Relaxed structures from a DFT study of interstitial Ga near the interface of amorphous Al2O3 on amorphous InGa3Zn2O8

They can include metastable forms and reference structures, such as a clean host or a free molecule. Learned potentials proposed many of the starting structures, and made any amorphous part.

A periodic cell (Al52Ga31In10O158Zn20, charge +2, net moment 1 μB), relaxed in r2SCAN:
271
Lattice="11 0 0 0 11 0 0 0 25.3497" pbc="T T T"
Ga 8.371 3.808 0.216
O 7.871 9.326 0.256
O 0.347 9.85 0.285
In 2.595 3.873 0.442
Zn 7.599 0.312 0.679
O 5.645 7.127 0.715
Zn 3.67 0.589 0.765
Ga 9.635 9.047 0.888
O 8.998 5.384 1.004
Ga 5.601 5.192 1.057
Ga 3.515 7.3 1.093
O 5.886 3.178 1.246
O 3.744 5.417 1.215
In 0.022 6.136 1.22
O 1.57 7.662 1.229
O 9.162 2.647 1.428
Zn 0.103 2.814 1.626
O 3.085 2.25 1.693
O 3.418 9.953 1.749
O 0.502 0.934 1.757
Zn 1.547 9.627 1.89
O 9.059 10.497 2.092
O 6.361 0.377 2.209
O 0.848 4.437 2.285
O 9.884 7.73 2.264
Zn 8.308 6.302 2.596
Ga 6.085 2.108 2.695
O 6.035 5.471 2.925
O 3.993 7.699 2.911
Ga 10.386 0.296 3.089
Zn 8.985 3.344 3.148
O 7.334 7.843 3.214
In 7.337 9.895 3.339
Ga 2.868 1.963 3.469
Ga 3.926 9.72 3.507
O 0.459 9.77 3.55
Ga 5.672 7.241 3.611
O 4.685 2.535 3.934
O 9.03 5.054 3.938
O 0.983 6.708 3.921
Ga 10.73 8.043 3.881
O 7.369 2.511 3.981
Zn 4.734 4.573 3.988
Ga 1.229 4.798 4.047
O 3.004 0.282 4.104
O 9.979 1.725 4.207
O 5.531 9.543 4.384
O 1.711 2.869 4.537
Zn 2.81 7.105 4.515
O 3.051 5.149 4.699
O 8.562 10.556 4.909
Zn 1.706 10.31 5.078
Ga 8.255 1.363 5.213
O 3.077 8.884 5.171
O 5.18 7.084 5.429
O 9.994 7.992 5.529
In 7.973 4.588 5.61
Ga 5.421 2.395 5.672
Zn 10.837 2.689 5.724
O 0.401 4.619 5.75
O 5.924 4.222 5.764
Ga 4.832 8.845 6.13
O 6.603 1.101 6.163
O 8.818 2.723 6.432
Zn 10.632 6.28 6.403
In 2.364 3.911 6.5
O 0.494 10.444 6.491
In 8.738 9.262 6.555
Zn 4.872 5.687 6.719
O 3.982 2.504 6.804
O 8.823 5.868 6.965
O 4.548 10.492 7.068
O 6.746 8.978 7.168
O 1.108 7.159 7.311
O 1.018 2.419 7.356
Ga 0.703 8.888 7.498
Zn 1.61 0.565 7.629
Ga 6.342 10.819 7.629
O 3.337 5.173 7.777
O 8.399 0.072 8.006
O 4.141 8.11 8.071
O 5.96 5.928 8.307
O 9.971 8.884 8.322
In 8.049 2.264 8.43
Ga 4.396 2.044 8.516
Zn 7.875 5.696 8.509
Zn 2.652 6.848 8.458
O 1.888 9.685 8.665
Ga 3.771 9.903 8.724
O 6.119 1.399 8.78
O 3.136 0.828 8.984
Ga 0.323 2.623 9.071
O 9.686 3.328 9.139
In 5.98 7.906 9.135
O 0.086 0.774 9.436
Ga 9.534 10.67 9.485
O 7.26 4.055 9.605
O 5.576 9.937 9.565
Ga 5.514 4.792 9.747
Ga 9.737 7.74 9.809
O 4.417 3.312 9.875
O 7.918 7.265 9.881
O 1.476 3.637 10.079
Zn 1.708 0.056 10.269
O 10.392 6.101 10.298
O 2.112 7.115 10.381
Zn 6.318 0.426 10.617
O 8.321 0.857 10.551
In 9.056 4.516 10.753
O 5.233 6.252 10.804
O 9.877 9.313 10.791
Ga 2.993 3.077 11.038
In 1.272 5.434 11.143
O 2.979 9.83 11.091
O 2.422 1.458 11.654
Ga 2.115 8.38 11.717
Zn 7.671 7.216 11.907
Ga 9.249 1.466 12.008
O 10.042 3.131 12.035
O 5.38 0.983 12.192
O 3.122 4.479 12.192
O 10.663 0.287 12.283
O 8.043 5.363 12.318
Ga 4.774 6.864 12.431
O 6 8.207 12.431
Zn 3.792 10.968 12.456
Ga 10.05 9.464 12.705
O 0.551 8.216 12.827
Ga 1.209 1.021 12.98
O 3.2 7.603 12.987
O 0.356 5.327 13.069
O 8.456 8.576 13.087
O 8.255 1.419 13.574
O 6.255 3.49 13.554
Al 10.709 3.766 13.599
Zn 4.38 4.18 13.634
Ga 6.298 1.534 13.716
O 2.211 10.697 13.686
Al 7.722 4.482 13.804
Ga 6.799 9.019 13.893
O 0.827 2.443 14.013
Al 0.562 6.82 13.969
O 4.723 6.142 14.322
O 9.947 10.167 14.528
O 6.351 10.684 14.451
O 9.247 3.887 14.577
Al 3.463 7.435 14.792
O 7.498 5.817 14.926
Ga 9.21 0.766 15.046
O 1.976 6.482 15.023
O 10.319 7.205 15.116
O 3.509 9.133 15.247
O 3.341 3.746 15.298
O 6.23 8.001 15.35
Al 2.223 10.358 15.435
O 5.481 1.749 15.455
Al 5.911 6.233 15.727
O 0.555 4.108 15.814
Al 2.127 4.92 15.831
Al 10.197 8.924 15.754
Al 1.075 2.318 15.853
Al 8.792 6.617 15.879
O 2.232 1.023 16.034
O 10.335 1.838 16.112
Al 6.236 0.31 16.22
O 0.801 9.514 16.176
Al 4.663 3.076 16.32
O 8.039 0.325 16.36
Al 9.734 3.63 16.418
O 8.642 8.358 16.382
O 5.714 4.518 16.531
O 4.047 7.295 16.857
Al 4.152 9.095 16.928
O 8.059 3.021 16.978
O 9.083 5.26 16.975
Al 6.965 8.489 16.957
O 5.713 9.812 16.98
O 6.911 6.567 17.29
Al 7.317 4.607 17.363
O 2.468 5.149 17.526
O 2.92 10.185 17.49
Al 8.054 1.451 17.742
O 4.136 2.267 17.776
O 1.462 2.555 17.769
Al 2.674 1.086 17.926
O 6.392 1.04 18.031
Al 1.193 9.558 17.955
Al 2.896 6.749 18.134
O 10.314 3.481 18.283
O 1.564 7.865 18.283
Al 1.194 4.261 18.481
O 10.434 9.121 18.489
O 0.996 0.235 18.616
Al 10.952 1.813 18.648
O 9.398 0.894 18.718
O 0.222 5.715 18.704
O 7.114 8.583 18.708
Al 9.544 5.052 19.036
O 7.583 4.794 19.117
Al 7.389 6.837 19.087
Al 10.859 7.428 19.114
Al 5.134 1.628 19.196
O 9.119 6.836 19.238
Al 9.542 10.276 19.511
O 3.437 0.877 19.633
O 4.686 9.188 19.593
O 3.577 6.621 19.734
Al 6.41 9.768 19.84
O 2.019 4.156 20.104
O 6.074 2.837 20.206
O 6.064 6.408 20.187
O 0.573 1.89 20.321
O 8.059 10.244 20.39
Al 1.084 0.142 20.541
O 5.749 0.381 20.481
Al 6.242 4.628 20.575
Al 4.901 7.705 20.639
O 2.156 9.687 20.574
Al 3.84 10.417 20.632
O 9.906 4.652 20.736
O 0.268 7.442 20.826
Al 3.048 5.405 20.873
O 10.535 10.373 20.921
Al 1.469 2.962 21.315
O 4.487 4.537 21.416
O 6.354 8.724 21.405
Al 6.691 1.641 21.536
Al 0.17 5.743 21.635
Al 1.807 8.112 21.601
O 8.369 2.301 21.937
O 3.671 8.137 21.896
O 1.935 6.196 21.967
Al 7.752 9.606 22.024
Al 8.95 4.135 22.129
O 7.299 4.832 22.061
O 1.172 0.392 22.333
O 2.849 2.388 22.291
O 0.601 3.963 22.422
O 4.041 10.864 22.452
Al 4.279 3.338 22.695
Al 10.76 10.18 22.691
O 7.101 0.1 22.808
O 9.221 9.021 22.81
O 5.738 2.381 22.866
O 9.892 5.893 22.89
Al 2.654 0.77 23.093
O 0.964 8.821 23.091
O 5.126 6.372 23.339
Al 6.678 5.721 23.469
Al 4.294 7.854 23.509
Al 8.783 1.654 23.551
Al 9.365 7.398 23.583
Al 5.465 10.774 23.551
O 10.101 0.498 23.939
O 9.399 3.494 23.892
O 7.671 7.094 24.017
Al 0.162 3.92 24.081
O 5.509 9.082 24.091
O 4.17 3.462 24.451
O 2.264 0.457 24.744
O 3.015 7.957 24.692
Al 5.792 2.554 24.79
O 6.732 4.542 24.832
Al 1.201 8.341 24.82
O 5.205 0.816 24.943
O 7.595 1.909 24.859
O 1.025 5.129 24.996
O 10.403 7.659 24.991
O 0.715 2.547 25.05
Al 6.673 8.153 25.072
Al 0.558 0.699 25.251

A periodic cell (Al52Ga31In10O158Zn20, charge +1), relaxed in r2SCAN:
271
Lattice="11 0 0 0 11 0 0 0 25.3497" pbc="T T T"
O 7.891 9.343 0.139
Ga 8.423 3.768 0.156
O 0.312 9.895 0.232
In 2.627 3.946 0.438
Zn 7.531 0.302 0.699
Zn 3.678 0.66 0.771
Ga 9.61 9.096 0.835
O 9.022 5.352 0.925
O 6.434 6.869 0.922
O 3.794 5.553 1.135
Ga 5.634 5.21 1.202
In 10.959 6.144 1.197
Ga 3.261 7.347 1.233
O 5.882 3.265 1.264
O 1.435 7.73 1.279
O 9.195 2.657 1.424
Zn 0.138 2.835 1.638
O 0.467 0.925 1.738
O 3.075 2.319 1.705
O 3.317 10.026 1.725
Zn 1.445 9.864 1.894
O 8.967 10.52 2.052
O 9.775 7.763 2.193
O 6.318 0.465 2.26
O 0.863 4.487 2.271
Zn 8.112 6.461 2.354
Ga 6.028 2.204 2.736
O 4.106 7.828 2.809
Ga 10.256 0.355 3.065
Zn 8.954 3.51 3.063
O 5.889 5.465 3.112
In 7.237 9.931 3.385
Ga 2.835 2.01 3.485
O 7.307 7.885 3.453
Ga 3.845 9.69 3.47
O 0.325 9.817 3.53
Ga 5.618 7.255 3.739
O 8.904 5.227 3.813
Ga 10.609 8.063 3.817
O 0.889 6.76 3.932
O 4.628 2.614 3.983
O 7.336 2.678 3.963
O 2.926 0.304 4.062
O 9.935 1.832 4.14
Ga 1.164 4.858 4.051
Zn 4.581 4.672 4.196
O 5.424 9.624 4.426
O 1.67 2.941 4.525
O 2.903 5.261 4.84
O 8.553 10.675 4.847
Zn 1.601 10.364 5.015
Ga 8.211 1.484 5.141
Zn 2.36 7.129 5.222
O 2.982 8.921 5.151
In 7.873 4.694 5.487
O 9.949 8.049 5.506
O 5.117 7.116 5.559
Ga 5.35 2.459 5.727
Zn 10.76 2.74 5.707
O 0.292 4.669 5.745
O 5.854 4.279 5.91
O 6.562 1.151 6.094
Ga 4.721 8.906 6.119
O 8.758 2.82 6.373
Zn 10.482 6.324 6.366
In 2.272 3.941 6.54
In 8.783 9.407 6.52
O 0.458 10.476 6.492
O 3.892 2.518 6.831
Zn 4.869 5.741 6.936
O 8.665 5.918 6.957
O 1.242 7.214 7.023
O 6.775 9.086 7.12
O 4.497 10.536 7.081
O 0.957 2.404 7.301
Ga 0.696 8.899 7.451
Zn 1.635 0.575 7.586
Ga 6.301 10.905 7.557
O 3.236 5.208 7.81
O 8.418 0.118 7.984
O 4.163 8.149 8.054
O 9.99 8.818 8.269
In 8.037 2.316 8.361
Ga 4.346 2.058 8.536
Zn 7.745 5.65 8.518
Zn 2.647 6.909 8.486
O 6.097 1.444 8.732
O 5.788 5.983 8.693
O 1.875 9.614 8.664
Ga 3.76 9.912 8.768
O 3.081 0.82 8.977
Ga 0.303 2.584 9.036
In 6.143 8.084 8.96
O 9.689 3.337 9.088
O 0.068 0.749 9.419
Ga 9.502 10.688 9.493
O 7.28 4.024 9.648
O 5.56 10.001 9.568
Ga 9.746 7.718 9.779
O 4.383 3.26 9.939
O 7.928 7.241 9.886
O 1.47 3.595 10.009
Ga 5.562 4.693 10.047
O 10.467 6.097 10.248
Zn 1.652 10.981 10.254
O 2.251 7.036 10.422
Zn 6.321 0.485 10.598
O 8.31 0.852 10.562
In 9.129 4.509 10.727
O 9.87 9.299 10.76
Ga 2.916 2.993 11.036
O 3.002 9.789 11.047
In 1.301 5.374 11.148
O 2.379 1.359 11.624
O 5.301 5.398 11.684
Ga 2.162 8.34 11.724
Zn 7.741 7.156 11.912
Ga 9.258 1.448 12.008
O 10.085 3.093 12.019
O 5.38 0.98 12.2
O 10.664 0.248 12.264
O 2.854 4.274 12.31
O 8.205 5.341 12.352
O 6.058 8.174 12.355
Zn 3.793 10.951 12.412
Ga 4.836 6.87 12.554
Ga 10.072 9.437 12.681
O 0.578 8.189 12.81
Ga 1.201 0.974 12.982
O 3.252 7.637 13.03
O 0.327 5.317 13.07
O 8.492 8.538 13.093
Zn 4.455 4.209 13.438
O 8.288 1.387 13.585
O 6.322 3.443 13.586
Al 10.734 3.737 13.583
Ga 6.324 1.512 13.716
O 2.218 10.651 13.673
Al 7.773 4.448 13.8
Ga 6.833 8.993 13.863
O 0.809 2.383 14.027
Al 0.573 6.796 13.96
O 4.711 6.143 14.412
O 6.383 10.649 14.439
O 9.98 10.146 14.523
O 9.288 3.843 14.592
Al 3.468 7.428 14.849
O 7.528 5.778 14.932
Ga 9.25 0.747 15.05
O 1.981 6.468 15.024
O 10.34 7.189 15.114
O 3.392 3.729 15.254
O 6.283 7.977 15.334
O 3.536 9.134 15.277
Al 2.237 10.336 15.417
O 5.514 1.708 15.459
Al 5.943 6.201 15.734
Al 10.221 8.903 15.744
O 0.599 4.078 15.821
Al 2.18 4.885 15.796
Al 1.103 2.292 15.851
Al 8.82 6.594 15.876
O 2.255 0.99 16.031
O 10.367 1.804 16.149
Al 6.269 0.276 16.209
O 0.826 9.49 16.179
Al 4.691 3.058 16.278
O 8.071 0.296 16.361
Al 9.771 3.607 16.419
O 8.677 8.333 16.396
O 5.747 4.49 16.549
O 4.053 7.306 16.884
O 8.097 2.998 16.99
O 9.115 5.242 16.982
Al 6.996 8.467 16.952
Al 4.171 9.095 16.958
O 5.744 9.786 16.982
O 6.934 6.553 17.294
Al 7.348 4.578 17.364
O 2.493 5.138 17.505
O 2.942 10.172 17.53
Al 8.083 1.423 17.74
O 4.166 2.238 17.748
O 1.497 2.529 17.769
Al 2.702 1.064 17.918
O 6.426 1.008 18.044
Al 1.21 9.54 17.954
Al 2.905 6.733 18.136
O 10.354 3.469 18.284
O 1.574 7.85 18.296
Al 1.234 4.241 18.465
O 10.453 9.104 18.5
O 1.019 0.213 18.618
Al 10.982 1.794 18.64
O 9.424 0.882 18.726
O 0.262 5.694 18.741
O 7.145 8.569 18.711
Al 9.579 5.029 19.04
O 7.605 4.776 19.119
Al 7.415 6.821 19.087
Al 10.883 7.414 19.13
Al 5.151 1.619 19.176
O 9.146 6.81 19.248
Al 9.571 10.268 19.519
O 3.454 0.875 19.639
O 4.716 9.178 19.612
O 3.598 6.618 19.734
Al 6.443 9.75 19.847
O 2.084 4.133 20.086
O 6.055 2.83 20.205
O 6.083 6.4 20.187
O 0.612 1.876 20.312
O 8.086 10.236 20.402
Al 1.141 0.126 20.531
O 5.753 0.361 20.484
Al 6.262 4.617 20.564
Al 4.924 7.698 20.649
O 2.22 9.664 20.605
Al 3.896 10.43 20.648
O 9.928 4.614 20.744
O 0.291 7.427 20.843
Al 3.079 5.397 20.87
O 10.587 10.368 20.907
Al 1.527 2.936 21.297
O 6.38 8.71 21.418
Al 6.673 1.616 21.539
O 4.527 4.585 21.472
Al 0.216 5.702 21.625
Al 1.845 8.089 21.617
O 8.355 2.255 21.909
O 7.322 4.821 22.027
O 1.968 6.183 21.959
O 3.725 8.052 21.957
Al 7.782 9.586 22.036
Al 8.943 4.067 22.098
O 1.226 0.384 22.32
O 2.912 2.357 22.258
O 0.693 3.953 22.407
O 4.086 10.82 22.494
Al 4.301 3.337 22.705
Al 10.804 10.182 22.675
O 7.103 0.06 22.829
O 9.281 9.018 22.771
O 5.751 2.373 22.861
O 9.998 5.848 22.92
Al 2.7 0.761 23.096
O 1.004 8.821 23.091
Al 8.786 1.619 23.53
Al 6.72 5.659 23.486
Al 9.439 7.383 23.516
O 5.182 6.366 23.638
Al 4.283 7.816 23.604
Al 5.495 10.717 23.625
O 9.438 3.447 23.823
O 7.736 7.076 23.846
O 10.134 0.508 23.885
Al 0.179 3.971 24.05
O 5.512 9.018 24.209
O 4.175 3.452 24.453
O 2.268 0.506 24.744
O 6.807 4.372 24.71
Al 5.85 2.608 24.773
O 2.985 7.965 24.773
Al 1.168 8.377 24.838
O 7.63 1.868 24.86
O 5.244 0.836 24.969
O 0.706 2.593 25.047
O 1.056 5.168 24.988
O 10.406 7.676 24.96
Al 6.795 8.042 25.027
Al 0.547 0.753 25.207

A periodic cell (Al52Ga31In10O158Zn20, charge +3), relaxed in HSE06:
271
Lattice="11 0 0 0 11 0 0 0 25.3497" pbc="T T T"
Ga 8.38 3.818 0.195
O 7.838 9.313 0.255
O 0.344 9.848 0.272
In 2.612 3.861 0.401
Zn 7.32 0.237 0.53
Zn 3.665 0.6 0.733
O 5.642 7.116 0.691
Ga 9.619 9.053 0.882
Ga 5.603 5.188 1.03
O 8.988 5.4 0.979
Ga 3.514 7.279 1.059
O 5.891 3.165 1.231
O 3.746 5.402 1.177
In 0.008 6.132 1.175
O 1.569 7.646 1.204
O 9.181 2.687 1.412
Zn 0.118 2.829 1.577
O 0.497 0.943 1.726
O 3.079 2.261 1.684
O 3.407 9.988 1.756
Zn 1.547 9.607 1.863
O 9.076 10.436 2.129
O 6.358 0.37 2.228
O 9.9 7.715 2.25
O 0.805 4.462 2.294
Zn 8.322 6.307 2.585
Ga 6.103 2.107 2.682
O 6.022 5.471 2.899
O 4.005 7.708 2.872
Ga 10.395 0.298 3.048
Zn 8.978 3.331 3.137
O 7.332 7.846 3.198
In 7.365 9.89 3.317
Ga 2.882 1.966 3.459
O 0.471 9.772 3.538
Ga 3.945 9.752 3.49
Ga 5.674 7.24 3.571
O 4.702 2.539 3.927
O 9.004 5.038 3.934
Ga 10.728 8.054 3.864
O 7.368 2.498 3.989
Zn 4.736 4.567 3.961
Ga 1.235 4.823 4.034
O 0.986 6.731 3.967
O 3.023 0.299 4.118
O 9.977 1.697 4.209
O 5.549 9.56 4.357
O 1.733 2.879 4.533
Zn 2.833 7.116 4.463
O 3.06 5.155 4.674
O 8.509 10.553 4.946
Zn 1.716 10.285 5.048
O 3.109 8.888 5.144
Ga 8.256 1.361 5.216
O 5.202 7.1 5.408
O 9.971 7.995 5.509
In 7.979 4.576 5.598
Ga 5.436 2.408 5.661
Zn 10.858 2.692 5.691
O 0.413 4.618 5.733
O 5.945 4.231 5.765
Ga 4.863 8.866 6.07
O 6.618 1.141 6.211
O 8.816 2.723 6.436
Zn 10.638 6.286 6.378
In 2.373 3.906 6.464
O 0.531 10.43 6.49
In 8.751 9.263 6.553
Zn 4.877 5.706 6.707
O 4.009 2.525 6.807
O 8.834 5.818 6.963
O 4.583 10.468 7.056
O 6.78 8.981 7.181
O 1.025 2.43 7.357
O 1.063 7.166 7.366
Ga 0.704 8.899 7.522
Zn 1.609 0.57 7.633
Ga 6.359 10.816 7.642
O 3.316 5.188 7.72
O 8.413 0.087 8.032
O 4.143 8.101 8.11
O 5.942 5.931 8.325
O 9.961 8.89 8.323
In 8.053 2.249 8.408
Ga 4.416 2.048 8.511
Zn 7.858 5.712 8.488
Zn 2.641 6.842 8.46
O 1.906 9.691 8.667
Ga 3.787 9.894 8.697
O 6.138 1.411 8.794
O 3.167 0.818 8.96
Ga 0.323 2.62 9.064
In 5.988 7.914 9.111
O 9.671 3.277 9.168
O 0.107 0.77 9.425
O 5.602 9.939 9.543
Ga 9.549 10.677 9.506
O 7.274 4.061 9.578
Ga 5.532 4.791 9.769
Ga 9.727 7.737 9.806
O 4.407 3.328 9.856
O 7.909 7.272 9.862
O 1.453 3.642 10.086
Zn 1.742 0.055 10.264
O 10.354 6.084 10.29
O 2.084 7.086 10.4
Zn 6.34 0.413 10.628
O 8.344 0.836 10.577
In 9.049 4.485 10.759
O 5.259 6.225 10.843
O 9.891 9.301 10.786
Ga 2.982 3.078 11.024
O 2.971 9.811 11.11
In 1.248 5.422 11.159
O 2.422 1.457 11.638
Ga 2.122 8.356 11.732
Zn 7.662 7.197 11.911
Ga 9.269 1.453 12.031
O 10.033 3.129 12.049
O 5.394 0.952 12.198
O 3.107 4.459 12.185
O 10.678 0.269 12.283
O 8.03 5.336 12.296
O 6.007 8.205 12.435
Ga 4.784 6.868 12.452
Zn 3.802 10.944 12.472
Ga 10.058 9.447 12.712
O 0.551 8.196 12.823
Ga 1.225 1.008 12.98
O 3.205 7.586 12.996
O 0.344 5.321 13.06
O 8.456 8.573 13.063
O 6.255 3.474 13.538
O 8.263 1.403 13.577
Al 10.712 3.76 13.628
Zn 4.37 4.169 13.638
Ga 6.307 1.52 13.72
O 2.23 10.704 13.698
Al 7.718 4.467 13.796
Ga 6.811 9.008 13.898
O 0.821 2.421 14.003
Al 0.557 6.808 13.978
O 4.729 6.129 14.312
O 9.94 10.15 14.527
O 6.369 10.673 14.452
O 9.235 3.874 14.573
Al 3.462 7.417 14.812
O 7.504 5.814 14.9
O 1.974 6.457 15.011
Ga 9.206 0.747 15.053
O 10.311 7.197 15.116
O 3.507 9.12 15.237
O 3.347 3.735 15.298
O 6.227 7.984 15.342
O 5.485 1.735 15.447
Al 2.229 10.349 15.449
Al 5.923 6.213 15.71
Al 1.065 2.305 15.848
O 0.547 4.094 15.768
Al 2.124 4.899 15.824
Al 10.193 8.912 15.759
Al 8.78 6.608 15.882
O 2.224 1.017 16.031
O 10.328 1.831 16.102
Al 6.238 0.299 16.222
O 0.797 9.502 16.166
Al 4.669 3.061 16.316
O 8.038 0.315 16.364
Al 9.726 3.616 16.415
O 8.633 8.349 16.372
O 5.724 4.502 16.511
O 4.024 7.285 16.837
Al 6.957 8.471 16.949
Al 4.149 9.082 16.917
O 8.06 3.011 16.98
O 9.08 5.246 16.963
O 5.71 9.798 16.969
O 6.918 6.548 17.267
Al 7.319 4.595 17.356
O 2.446 5.142 17.514
O 2.912 10.175 17.464
Al 8.051 1.442 17.74
O 4.136 2.256 17.768
O 1.456 2.552 17.752
Al 2.67 1.081 17.916
Al 1.187 9.549 17.944
O 6.389 1.032 18.02
Al 2.879 6.739 18.123
O 10.319 3.479 18.27
O 1.555 7.86 18.28
Al 1.184 4.254 18.478
O 10.43 9.114 18.47
O 0.995 0.228 18.601
Al 10.952 1.807 18.633
O 9.4 0.891 18.707
O 0.218 5.709 18.708
O 7.087 8.552 18.697
Al 9.541 5.049 19.026
O 7.577 4.789 19.107
Al 7.383 6.815 19.077
Al 10.852 7.423 19.106
Al 5.133 1.613 19.188
O 9.113 6.828 19.216
Al 9.545 10.272 19.492
O 3.439 0.861 19.613
O 4.677 9.178 19.576
O 3.579 6.605 19.713
Al 6.4 9.752 19.824
O 2.022 4.149 20.09
O 6.071 2.824 20.202
O 6.06 6.391 20.182
O 0.579 1.882 20.301
O 8.056 10.221 20.355
Al 1.077 0.133 20.524
O 5.751 0.368 20.466
Al 6.236 4.615 20.57
Al 4.897 7.694 20.617
O 2.147 9.68 20.562
Al 3.83 10.401 20.611
O 9.896 4.649 20.725
O 0.255 7.44 20.817
Al 3.047 5.398 20.859
O 10.528 10.368 20.904
Al 1.467 2.958 21.294
O 4.482 4.526 21.413
O 6.346 8.718 21.386
Al 6.698 1.626 21.522
Al 0.164 5.739 21.612
Al 1.797 8.104 21.584
O 8.367 2.295 21.936
O 1.927 6.193 21.939
O 3.665 8.127 21.874
Al 7.751 9.595 21.991
Al 8.947 4.13 22.117
O 7.293 4.817 22.054
O 1.159 0.382 22.313
O 2.839 2.378 22.273
O 0.6 3.961 22.396
O 4.027 10.86 22.432
Al 4.279 3.309 22.67
Al 10.753 10.173 22.672
O 7.097 0.08 22.781
O 9.213 9.016 22.79
O 5.727 2.34 22.853
O 9.898 5.888 22.879
Al 2.638 0.761 23.062
O 0.956 8.814 23.076
O 5.126 6.376 23.337
Al 8.8 1.664 23.548
Al 6.673 5.716 23.451
Al 4.285 7.852 23.486
Al 5.46 10.763 23.498
Al 9.366 7.396 23.56
O 10.108 0.495 23.92
O 9.406 3.494 23.879
O 7.672 7.086 23.99
Al 0.168 3.914 24.053
O 5.502 9.078 24.065
O 4.177 3.42 24.429
O 2.271 0.458 24.718
O 3.013 7.96 24.677
O 7.601 1.917 24.837
Al 5.813 2.555 24.764
O 6.727 4.536 24.819
Al 1.193 8.344 24.803
O 5.279 0.768 24.953
O 0.729 2.54 25.017
O 1.031 5.102 24.992
O 10.391 7.669 24.977
Al 6.66 8.132 25.034
Al 0.557 0.693 25.223
